Computed values

When Hf2NTaTi [No. 123] is calculated with DFT (PBEsol), the electronic DOS in a window of about ±0.4 eV centered on the Fermi energy is 0.744 states/eV per atom.

We ran r2SCAN meta-GGA on Ga2Ge2La [No. 164] and found that its electronic DOS in a window of about ±0.2 eV centered on the Fermi energy is 0.353 states/eV per atom.

When YFeF6 [C2/m] is calculated with HSE06 hybrid DFT, the computed band gap Eg is 5.07 eV.

When ordered ZnS0.6Se0.4 [No. 44] is calculated with HSE06 hybrid DFT, the computed band gap Eg is 2.88 eV.